Computed values

- KNdTe2 in R-3m: DFT-PBEsol magnetic moment 0.75 μB per atom
- In4S2Te3Se in P1, +2% biaxial strain in the (010) plane: DFT-PBEsol (remark: without LO-TO splitting) highest Γ-point phonon frequency 323 1/cm
- triclinic Ag2InGaSSe3 in P1, #1: PET-OMAD-S (machine-learned potential) bulk modulus K 53 GPa
- orthorhombic Cr2Mn in Cmcm, #63, +1.6% biaxial strain parallel to (010), zero out-of-plane strain: DFT-PBEsol (remark: without LO-TO splitting) highest Γ-point phonon frequency 316 1/cm
- tetragonal CdTl2SiSe4 in I-42m, #121: PET-OMat-S (machine-learned potential) (remark: without LO-TO splitting) highest Γ-point phonon frequency 385 1/cm
- orthorhombic PdAuAgIn in Pmmm, #47: DFT-r2SCAN electrical resistivity at 300 K 9.2 μΩ cm
- Ta3ZrW2 in P4/mmm: PET-OMat-S (machine-learned potential) volume per atom 18.2 Å3/atom
- monoclinic SrLi2GeS2Se2 in C2, #5: DFT-HSE06 volume per atom 22.6 Å3/atom